{"compound": "Nb2Po4OCl10", "space_group": "No. 2", "method": "r²SCAN+rVV10", "electrons per atom (filled shells, Cl 3p)": 5.4, "band centre from the valence band top (filled shells, Cl 3p) [eV]": -2.76}